[r2SCAN meta-GGA] WSi2 (tungsten disilicide) (I4/mmm), Sb on the Si site, element-rich limits at μ_i = μ_i(pure element) or where a vacancy formation energy reaches zero, other compounds neglected (remark: not checked against measurements; may not be converged with the cell's size): dissolution energy of Sb from bulk Sb (W-rich) = 2.29 eV, dissolution energy of Sb from bulk Sb (Si-rich) = 2.76 eV
[PBEsol on r2SCAN geometries] ZrB2 (zirconium diboride) (P6/mmm), migration of the Sn interstitial (remark: not checked against measurements): ΔE (true interstitial − most stable form, on a host atom's site) = 4.39 eV
[r2SCAN meta-GGA] O vacancy in the interfacial region between an amorphous Al2O3 film and the ZnO(11-20) substrate, distance to interface 2 = 3.5 Å, in a-Al2O3, Al coordination number 3 (remark: one site in one model; shallow levels aren't counted; a nearby site is lower; a lower state of another sort isn't counted; a lower structure may be missing): stable charge state across the ZnO band gap = 2 e
[vdW-DF2] H2O2 adsorbed on bare Cu(100), coverage 0.99 per nm², reacted: split into 2 × OH (on Cu), 1 O-O bond opened (remark: the same calculation in r2SCAN+rVV10 missed its lab check; other products may be lower): energy of reactive adsorption from the gas phase, negative for exothermic adsorption = -3.67 eV
[rev-vdW-DF2] hydroxylated monoclinic HfO2(-111), with 2.3 terminal OH and 2.3 bridging OH per nm², band of the Hf-O stretch of O bonded to Hf and Mo (mixed with the antisymmetric Hf-O stretch of O bonded to three Hf and Mo; Mo-O stretch of O bonded to three Hf and Mo; one mode per cell) at the reacting site after the step O-H* + MoO2Cl2 → O-MoO2Cl* + HCl, 1.3 nm² cell (remark: the product may have lower forms): average length of the bonds undergoing the stretching vibration = 2.214 Å
[rev-vdW-DF2] reaction Zr(N(CH3)2)3(Cp)* + H* → Zr(N(CH3)2)3* + CpH* on Si-terminated ZrSi2(021) (axes c < a < b) (remark: this method puts whole depositions too far uphill): Δ_rE for separately adsorbed species = -0.59 eV
[HSE06-D3(BJ)//r2SCAN+rVV10] amorphous SiO2 with 4.1 F per nm², etch step (*O)SiF3 + CF3(g) → *O• + SiF3(CF3)(g) (CF3• breaking the last Si-O back bond, from the Si side; once the site has reacted with 2 HF), at a site where one Si atom starts bonded to F at 1.56, F at 1.57, F at 1.57, O at 1.60 Å, 1.45 nm² cell (remark: this method missed its lab check on barriers; a lower path may exist; one patch of a glass that a learned potential made; one site of one small amorphous model; semilocal DFT tends to lower or remove radicals' barriers; the surface is metastable, as it has a lower form): activation energy E_a, referenced to the adsorbed state = 3.38 eV, transition state energy with respect to the separated reactants = 3.25 eV
[LAK on r2SCAN geometries] amorphous In-Ga-O with In:Ga = 1:5, H that isn't a hydroxyl's at an O vacancy holding one H (charge 0; with one electron trapped on metals) (remark: not checked against measurements; a learned potential made the glass; such forms are almost never the stable ones; some sites may ionize in a larger cell; some sites aren't minima in HSE06; some sites have a separate and much higher structure than the next lower charge's): ⟨a_iso(¹H)⟩ over 25 sites = 45 MHz, minimum isotropic ¹H HFCC across 25 sites = 3.0 MHz, A_iso(¹H) (maximum of 25 sites) = 264 MHz, ¹H isotropic HFCC std. dev. (1σ, 25 sites) = 61 MHz, mean isotropic hyperfine coupling constant of ¹H over the 6 sites bonded to 1 Ga = 45 MHz, mean isotropic hyperfine coupling constant of ¹H over the 9 sites bonded to 2 Ga = 27 MHz
[RPBE//r2SCAN+rVV10] bare diamond(001)-2×1, neutral As atom on C's site, 1.01 nm² surface cell (remark: r2SCAN+rVV10 missed its lab check; a carrier lies partly on the slab's underside; includes a rearrangement of the surface; its electronic state is in doubt; the reference's carrier lies at the surface, so it depends on that one's depth): ΔE_seg (L9 → L1, surface layer), <0 favourable = -8.67 eV, layer-9-to-layer-3 segregation energy, beneath-dimer-row position, negative values favour segregation = -1.36 eV
[HSE06 hybrid DFT] zircon-type hafnium silicate, Ni on the Hf site, charge 0, spin 1, about C1 symmetry, nucleus: O with 1 Si at 1.61 Å, 1 Ni at 2.05 Å and 1 Hf at 2.21 Å, 2.05 Å from the atom with the most spin: integrated p spin density inside the atomic PAW sphere = 0.025 electrons
[r2SCAN meta-GGA] RhSi (rhodium silicide) (Pnma), vacancy-mediated Pd diffusion, Si-substitutional, in a pair with V_Si, axes chosen so that c > a > b, rich limits at Δμ_i = 0 or zero vacancy formation energy, whichever is reached first, without other compounds (remark: this method missed its lab check; diffusion in real samples may be far faster): activation energy of diffusion with equilibrium vacancies, Rh-rich = 1.57 eV, activation energy of diffusion with equilibrium vacancies, Si-rich = 3.26 eV
[DFT (PBEsol)] Ta at the Σ9 (114)[1-10] symmetric tilt grain boundary in fcc Ir, one solute atom per 1.25 nm² (remark: only its sign in r2SCAN was checked against measurements; the parted cell's thin grains changed as it relaxed): change in Griffith work of interfacial separation per solute atom (Rice-Wang, negative if embrittling), solute at the energetically preferred site on either fracture surface = 0.22 eV
[transition-state theory on r2SCAN+rVV10] hydrogenated amorphous silicon, with 10% H (modelled as H12Si108), reaction Si-H + CH3OH → Si-OCH3 + H2 of one molecule with one Si-H bond, at one 1.5 Å bond picked as typical, with the attacked Si bonded to H at 1.50, Si at 2.38, Si at 2.39 and Si at 2.41 Å, and the leaving H to 1 Si (remark: not checked against measurements; a learned potential made the glass; some cells of the glass have a lower form; no tunnelling or back reaction): log₁₀ of the pseudo-first-order rate constant per bond in s⁻¹, in equilibrium with gas at 1 bar and 400 °C = -13.4, log₁₀ of the pseudo-first-order rate constant per bond in s⁻¹, in equilibrium with gas at 1 bar and 900 °C = -6.0
[HSE06 on r2SCAN geometries] amorphous oxide with a metal composition of In:Ga:Zn = 1:1:4, Zn atom (bonded to 4 O; 3.30 Å from the defect) at an O vacancy (charge 0; the missing O was bonded to 2 Ga and 2 Zn; nearest metals Ga at 1.5 Å, Ga at 1.6 Å, Zn at 2.5 Å, Zn at 2.8 Å and Zn at 3.3 Å) (remark: such values missed their lab check; a learned potential made the glass; includes a lasting rearrangement of the glass): ⁶⁷Zn C_Q = -19.7 MHz
[RPBE ΔSCF on r2SCAN+rVV10 geometries] bare CoSi2(111), ending in a Si-Co-Si trilayer, surface Si atom (bonded to 3 Co and Si, and to Ni of the adsorbate; 0.1 Å above the adsorbate-free surface's top heavy atom) beside intact adsorbed NiCp2, coverage 0.91 per nm² (remark: its lab check passed, but had no case like this; partly dissociated, with a bond stretched by over 18%): Si 2p3/2 BE (vs. E_F, one-point calibration to experiment) = 99.00 eV, ΔE_B(Si 2p3/2) relative to the substrate line = -0.50 eV
[r2SCAN meta-GGA] hexagonal wurtzite Al0.67Sc0.33N with a cation-site Si fraction of 4.17% and an anion-site C fraction of 4.17%, cell relaxed to zero stress, single Al30Sc16Si2C2N46 SQS, all units switched together via the layered hexagonal phase (remark: not checked against measurements): activation barrier for ferroelectric switching = 122.5 meV per formula unit, total energy change on polarization reversal with the dopant configuration frozen = 17.1 meV per formula unit, spontaneous polarisation along c, taken as half the switched charge = 109.7 μC/cm2
[ωB97M-V/C-PCM//B3LYP-D4] wet-etch cleavage of the B–N linkage in B(NH2)(OH)–NHB(NH2)2 by H3PO4 in aqueous solution, a cluster model for boron nitride, associative pathway, 3 additional explicit waters, etchant concentration 1 mol/L (remark: this method missed its lab check): G(reactant complex) − G(separated reactants) at 25 °C = 12.5 kJ mol⁻¹, G_rel of the B–O bond-forming, H-transfer transition state TS1 (25 °C, zero at separated reactants) = 28.5 kJ mol⁻¹, relative Gibbs energy of intermediate 1 (adduct, 25 °C, separated reactants = 0) = -15.1 kJ mol⁻¹, G_rel of the 2nd TS (2 H transfers, T = 25 °C, zero at isolated reactants) = 8.7 kJ mol⁻¹, ΔG(IM2) relative to isolated reactants (adduct, T = 25 °C) = -32.5 kJ mol⁻¹, Gibbs free energy of TS3 (B-N bond cleavage) relative to the separated reactants at 25 °C = 11.0 kJ mol⁻¹
[r2SCAN meta-GGA] amorphous Ga-Zn-O with Ga:Zn = 1:5, O atom (bonded to 4 Zn; 3.79 Å from the defect) at interstitial H (charge -1; as a hydroxyl; nearest metals Zn at 2.3 Å, Zn at 2.5 Å, Zn at 2.8 Å, Zn at 3.0 Å and Zn at 3.4 Å) (remark: such values missed their lab check; a learned potential made the glass; metals trap two of the electrons, and in HSE06 such forms are almost never as stable as charge +1; includes a lasting rearrangement of the glass; the sign means little, as η is near 1): ¹⁷O C_Q = 2.77 MHz, asymmetry η_Q of the quadrupole coupling tensor = 0.91
[HSE06 on r2SCAN geometries] amorphous Ga-Zn oxide (Ga:Zn = 5:1), O atom (bonded to 3 Ga at 1.83 to 1.99 Å), defect-free, quenched sample 4 (remark: such values missed their lab check; a learned potential made the glass): ¹⁷O C_Q = 5.74 MHz
[harmonic transition-state theory on RPBE//rev-vdW-DF2] Al(C5H5)Cl2* → AlCl2* + C5H5* over Al/Ru-terminated RuAl(110) (remark: a lower minimum than the products' lies just after the saddle): 300 °C reverse rate constant per site at unit coverages, log10(k/s⁻¹) = 8.8
[ωB97X-D3(BJ)] the gas-phase protolysis MnCp2 + HI → MnCpI + CpH (remark: a ground state's spin is unsure): distance between the Mn and C atoms of the reacting bond in the first reactant = 2.39 Å, first-reactant Mayer bond order for the Mn–C bond that undergoes reaction = 1.41, q_Hirshfeld(Mn) in the first reactant = 0.37 e
[r2SCAN on rescaled PBEsol geometries] Ni (nickel) (Fm-3m), unsupported (100) film with a thickness of 1.21 nm, made, thickness of 7 atomic planes (remark: not checked against measurements): excess energy with respect to bulk at 0 K = 0.273 eV/atom, excess energy per unit nominal surface area at 0 K = 2.53 J m-2
[DFT (PBEsol)] Ru36Ta24C40 with an amorphous structure, quenched from the melt (remark: some light atoms bonded to each other; a learned potential made the glass): density = 12.0 g/cm³
[PBEsol on HSE06 geometries] zinc-blende SiGe, S on the Si site, ordered alloy, q = +1, S = 1/2, near-T_d: net unpaired spin on all germanium atoms combined = 0.64 electrons, net unpaired spin on all sulfur atoms combined = 0.06 electrons, net unpaired spin on all silicon atoms combined = 0.30 electrons
[RPBE on r2SCAN geometries] (110) surface of molybdenum, initially bare, with 4.8 bromine atoms added per square nanometer, recoil ejection of MoBr from the surface, kick along the outward normal to the group MoBr as a whole with ligands that it shared with its neighbours, which has 10 Mo-Mo and 2 Br-Mo bonds to the surface and whose Mo lies 2.13 Å below the highest atom, 0.84 nm² cell at 0 K (remark: the same calculation in r2SCAN missed its lab check on differences between elements' cohesive energies): E_removal (neutral MoBr to infinite separation, unrelaxed) = 7.61 eV
[RPBE ΔSCF on r2SCAN+rVV10 geometries] clean (001) face of TiSi2 in the C54 structure, Ta atom (in F4Ta; bonded to 4 F, and to 2 Si of the surface) of reacted TaF5 (split into F4Ta (on Si and Ti) and F (on Ti)), coverage 0.64 × 10¹⁴ cm⁻² (remark: not checked against measurements; the thin slab distorts; the surface is metastable, as it has a lower form; other products may be lower; less sure for a transition metal in a compound): Ta 4f7/2 BE shift from Ta with 5 bonded F neighbors in TaF5 vapor (WF of the adsorbate-free surface added) = -7.32 eV
[ωB97M-V//ωB97X-D3(BJ)] gas-phase dissociative electron attachment e⁻ + ScEt2(OH) → ScEt(OH)⁻ + C2H5 (remark: not checked against measurements): thermodynamic energy threshold E_thr at 0 K = 2.13 eV
[HSE06 on r2SCAN geometries] amorphous Ga-Zn-O with Ga:Zn = 2:1, O atom (bonded to 1 Ga and 2 Zn; 3.90 Å from the defect) at interstitial H (charge -1; as H on metal; nearest metals Ga at 1.6 Å, Zn at 1.8 Å, Ga at 3.0 Å, Ga at 3.1 Å and Ga at 3.2 Å) (remark: such values missed their lab check; a learned potential made the glass; usually not the lowest form at this charge; includes a lasting rearrangement of the glass): ¹⁷O C_Q = 3.97 MHz
[rev-vdW-DF2] CH3CH(CH3)NCHCH on the Al-terminated (10-11) surface of Ni2Al3 (remark: this method missed its lab check): E_form (ref. CH4(g), NH3(g), H2(g)) = 2.74 eV
[r2SCAN meta-GGA] amorphous oxide with a metal composition of In:Ga:Zn = 5:1:3, Ga atom (with a share of the trapped electrons; neighbours O at 1.87, 1.88 and 1.93 Å; nearest metal Zn at 2.46 Å; 1.42 Å from the defect) at an O vacancy (charge 0; the missing O was bonded to 1 In, 1 Ga and 1 Zn; nearest metals Ga at 1.4 Å, Zn at 1.6 Å, In at 2.1 Å, Zn at 3.3 Å and Zn at 3.4 Å) (remark: such values missed their lab check; a learned potential made the glass): quadrupole interaction constant C_Q of the ⁷¹Ga nucleus = 15.9 MHz, asymmetry η_Q of the quadrupole coupling tensor = 0.69
[r2SCAN meta-GGA] amorphous oxide with a metal composition of In:Ga:Zn = 1:3:6, Zn atom (with a share of the trapped electrons; neighbours O at 1.92, 1.92 and 2.33 Å; nearest metal Zn at 2.45 Å; 4.58 Å from the defect) at interstitial H (charge -1; as a hydroxyl; nearest metals Zn at 2.4 Å, Ga at 2.4 Å, Zn at 2.5 Å, Zn at 2.6 Å and Ga at 2.6 Å) (remark: such values missed their lab check; a learned potential made the glass; metals trap two of the electrons, and in HSE06 such forms are almost never as stable as charge +1; includes a lasting rearrangement of the glass): ⁶⁷Zn C_Q = 33.0 MHz, asymmetry η_Q of the quadrupole coupling tensor = 0.53
[r2SCAN+rVV10] interstitial B at the coincidence interface of C54 TiSi2(001) with two sheets of graphene, most stable interstitial site, one solute atom per 0.59 nm², matched at 1:4 surface cells, rotated by 0.1°, graphene strained by -2.8% and -3.4%, with a the shortest axis and c the longest (remark: not checked against measurements; an idealized interface, with no sites tried inside the graphene): energy change on segregation from an interstitial site in bulk TiSi2 (negative if energetically favourable) = -0.22 eV